compound & space group & functional & remark & result \\
\hline
ZnCd$_{4}$S$_{3}$Se$_{2}$ & R3m & PET-OMAD-S (machine-learned potential) & - & stiffness matrix element C44 15.77 GPa; Poisson's ratio ν$_{H}$ in the Hill approximation 0.358; longitudinal wave velocity of the polycrystalline aggregate 4.017 km/s; transverse elastic wave velocity in the polycrystal 1.890 km/s; elastic Debye temperature θ$_{D}$ 216.9 K \\
Ni7AuSn8 & P-3m1 & SevenNet-0 (machine-learned potential) & - & stiffness matrix element C44 31.52 GPa; Poisson's ratio ν$_{H}$ in the Hill approximation 0.396; longitudinal wave velocity of the polycrystalline aggregate 3.823 km/s; transverse elastic wave velocity in the polycrystal 1.588 km/s; elastic Debye temperature θ$_{D}$ 203.1 K \\
AuIn$_{3}$P$_{2}$Te$_{2}$ & P$\bar{4}$m2 & GGA-PBEsol & - & stiffness matrix element C44 27.37 GPa; Poisson's ratio ν$_{H}$ in the Hill approximation 0.342; longitudinal wave velocity of the polycrystalline aggregate 3.698 km/s; transverse elastic wave velocity in the polycrystal 1.811 km/s; elastic Debye temperature θ$_{D}$ 197.4 K \\
GaB$_{4}$N$_{3}$P$_{2}$ & R3m & PET-MAD-S 1.6 (machine-learned potential) & - & stiffness matrix element C44 144.1 GPa; Poisson's ratio ν$_{H}$ in the Hill approximation 0.252; theoretical Vickers hardness (H$_{v}$, empirical model) 19.59 GPa; longitudinal wave velocity of the polycrystalline aggregate 10.05 km/s; transverse elastic wave velocity in the polycrystal 5.787 km/s; elastic Debye temperature θ$_{D}$ 909.9 K \\
Fe5GaSi2 & I4/mmm & PET-OMat-S (machine-learned potential) & - & stiffness matrix element C44 150.5 GPa; Poisson's ratio ν$_{H}$ in the Hill approximation 0.262; longitudinal wave velocity of the polycrystalline aggregate 6.886 km/s; transverse elastic wave velocity in the polycrystal 3.912 km/s; elastic Debye temperature θ$_{D}$ 583.1 K \\
Hf$_{2}$MnCo$_{3}$ & R$\bar{3}$m & r²SCAN & doubtful & stiffness matrix element C44 66.37 GPa; orbital contribution to the magnetic moment of the most magnetic element 0.003 μB; Poisson's ratio ν$_{H}$ in the Hill approximation 0.292; longitudinal wave velocity of the polycrystalline aggregate 4.782 km/s; transverse elastic wave velocity in the polycrystal 2.591 km/s; elastic Debye temperature θ$_{D}$ 356.7 K \\
τ-manganese aluminum & P4/mmm & MACE-MPA-0 (machine-learned potential) & doubtful: it relaxed to a cell whose proportions differ from the given one's by over 8% & stiffness matrix element C44 122.1 GPa; Poisson's ratio ν$_{H}$ in the Hill approximation 0.268; longitudinal wave velocity of the polycrystalline aggregate 7.045 km/s; transverse elastic wave velocity in the polycrystal 3.963 km/s; elastic Debye temperature θ$_{D}$ 553.5 K \\
TaNbNiAl & F-43m & r²SCAN & - & stiffness matrix element C44 22.56 GPa; Poisson's ratio ν$_{H}$ in the Hill approximation 0.434; longitudinal wave velocity of the polycrystalline aggregate 4.476 km/s; transverse elastic wave velocity in the polycrystal 1.529 km/s; elastic Debye temperature θ$_{D}$ 208.0 K \\
Ag$_{3}$In$_{2}$ & P$\bar{3}$m1 & PET-OMat-S (machine-learned potential) & - & stiffness matrix element C44 21.11 GPa; Poisson's ratio ν$_{H}$ in the Hill approximation 0.396; longitudinal wave velocity of the polycrystalline aggregate 3.185 km/s; transverse elastic wave velocity in the polycrystal 1.320 km/s; elastic Debye temperature θ$_{D}$ 159.1 K \\
Zr$_{4}$AlCdC$_{2}$ & P$\bar{6}$m2 & PET-MAD-S 1.6 (machine-learned potential) & - & stiffness matrix element C44 37.03 GPa; Poisson's ratio ν$_{H}$ in the Hill approximation 0.268; longitudinal wave velocity of the polycrystalline aggregate 5.565 km/s; transverse elastic wave velocity in the polycrystal 3.131 km/s; elastic Debye temperature θ$_{D}$ 396.9 K \\
TiV$_{5}$W$_{2}$ & I4/mmm & MACE-MPA-0 (machine-learned potential) & - & stiffness matrix element C44 29.40 GPa; Poisson's ratio ν$_{H}$ in the Hill approximation 0.395; longitudinal wave velocity of the polycrystalline aggregate 5.243 km/s; transverse elastic wave velocity in the polycrystal 2.189 km/s; elastic Debye temperature θ$_{D}$ 302.8 K \\
Cd$_{4}$SnSe$_{5}$ & R$\bar{3}$m & MACE-MPA-0 (machine-learned potential) & - & stiffness matrix element C44 23.89 GPa; Poisson's ratio ν$_{H}$ in the Hill approximation 0.321; longitudinal wave velocity of the polycrystalline aggregate 3.577 km/s; transverse elastic wave velocity in the polycrystal 1.836 km/s; elastic Debye temperature θ$_{D}$ 210.9 K \\